DFT results

TASK run on BrC7F4N [Pna2_1] finished: calculated smallest direct gap = 4.034 eV
SevenNet-l3i5 (machine-learned potential) run on BaCaO6Sn2 [R32] finished: lowest optical phonon at the zone centre (negative if imaginary) = -116.9 cm⁻¹
DFT (PBEsol) run on MgPb2S4Sn [Pmm2] finished: formation energy = -0.71 eV per atom
DFT (LDA) run on BeNa2P2Pb [P3m1], biaxially strained by -3% in the (0001) plane finished: energy relative to the unstrained cell = 17.63 meV/atom, mean in-plane stress, positive in tension = -4.549 GPa
rev-vdW-DF2 run on Al2In2STe3 [P3m1], biaxially strained by +2% in the (0001) plane (remark: doubtful: the gap is so narrow that the bands may be inverted) finished: hole mass (harmonic mean over directions) = 0.165 m_e
MS-PBEl run on Fe5Ge2 [C2/m], in the ferromagnetic phase (remark: doubtful: it includes the strain energy of another functional's geometry) finished: formation energy = -0.11 eV per atom
Hartree-Fock run on Cu4Sc4Se7S [Imm2] finished: calculated smallest direct gap = 8.739 eV
r²SCAN+D3(BJ) run on C12H8N2S4 [P-1] finished: bulk modulus = 16 GPa
DFT (PBEsol) run on NaCuBi2O2Se2 [P-4m2] (remark: doubtful) finished: hole mass (harmonic mean over directions) = 0.641 m_e
hybrid DFT (HSE06) run on LiNbTe2 [P6_3/mmc] finished: mean electron effective mass = 0.44 electron masses
hybrid DFT (HSE06) run on Ag3SbO4 [C2/c] finished: calculated band gap = 0.80 eV
hybrid DFT (HSE06) run on PdPtNi2Si4 [P1], P1 order with 67% unlike pairs finished: density of states within about 0.4 eV of the Fermi level = 0.236 states/eV per atom
hybrid DFT (HSE06) run on Er2SbSe [R-3m] finished: net magnetic moment = 1.51 μB per atom
vdW-DF3-opt2 run on LiHg2GaSe4 [I-4] finished: mean electron effective mass = 0.07 electron masses
HSEsol run on PbRh4Sc2Zn [R-3m] finished: volume = 15.4 Å³ per atom
DFT (r2SCAN) run on AlC2Hf7N2 [Pmm2], under 8 GPa pressure finished: density of states within about 0.4 eV of the Fermi level = 0.436 states/eV per atom
PET-MAD-S 1.6 (machine-learned potential) run on Mo6Ta [I4/mmm] finished: bulk modulus = 177 GPa
rev-vdW-DF2 run on Au5FeMnPt [Pmm2] (remark: doubtful: it includes the strain energy of another functional's geometry) finished: formation energy = 0.05 eV per atom
SCAN run on Cd4SSe2Te [Cm] finished: calculated band gap = 0.65 eV
PET-OMat-S (machine-learned potential) run on Hg3MgS2SeTe [Pm] finished: bulk modulus = 42 GPa
DFT (r2SCAN) run on Hf3O10Si2 [R-3m], lattice fixed to that of Hf3V2O10 finished: mean distance to the nearest neighbour = 2.008 Å, mean distance from the Si site to its 8 nearest neighbours = 2.030 Å
EV93 run on N2NiOSr3 [P4/mmm], biaxially strained by -0.75% in the (001) plane finished: largest spin moment on one atom = 1.014 μB
rev-vdW-DF2 run on Ge3Cl2Br4 [P-3m1], +1.2% biaxial strain in the (0001) plane finished: energy relative to the unstrained cell = 1.048 meV/atom, mean in-plane stress, positive in tension = 0.549 GPa
DFT (r2SCAN) run on As4CdGa2Sn [I-42m] finished: volume = 25.5 Å³ per atom
PET-OMat-S (machine-learned potential) run on Fe3Ni2Pd2Pt [Amm2], biaxially strained by -0.5% in the (010) plane finished: volume = 13.1 Å³ per atom
DFT (r2SCAN) run on hexagonal SnTi3, biaxially strained by +1% in the (0001) plane finished: volume = 18.1 Å³ per atom
evGW0@r²SCAN run on GaHSiSr [P3m1], biaxially strained by +1.2% in the (10-10) plane finished: calculated smallest direct gap = 1.766 eV
DFT (r2SCAN) run on AgCu3Si2Te8Zn2 [C2], biaxially strained by -0.5% in the (010) plane finished: median energy of the optical transitions = 3.788 eV, energy relative to the unstrained cell = 0.306 meV/atom, mean in-plane stress, positive in tension = -0.332 GPa
LAK run on CdF8H4Zn [F222] finished: calculated band gap = 5.61 eV
hybrid DFT (HSE06) run on Ni4Pd3Pt [I4/mmm] finished: net magnetic moment = 0.73 μB per atom
SCAN run on AuO2Y [P6_3/mmc], uniaxially strained by -3% along [11-20] finished: volume = 16.1 Å³ per atom
r²SCANh run on SSe7Sn3Ti [P3m1] finished: calculated band gap = 0.81 eV